DFT results

PBEsol predicts that Co2Ni2Cu3 (space group C2/m) has a unit-cell parameter a of 4.277 Å, a lattice parameter b of 2.471 Å, a unit-cell edge length c of 14.34 Å, a density ρ of 9.375 g/cm^3, a mean distance to the closest neighbouring atom of 2.443 Å and a Co–neighbour distance averaged over the 12 closest atoms of 2.470 Å.